crystal & space group & method & lowest ω$_{opt}$(Γ) (< 0 if imaginary) [cm⁻¹] \\
\hline
La2AlInO6 & R-3 & SevenNet-0 (machine-learned potential) & 58.43 \\
HfNb2WC3 & R3m & PET-OMat-S (machine-learned potential) & 74.70 \\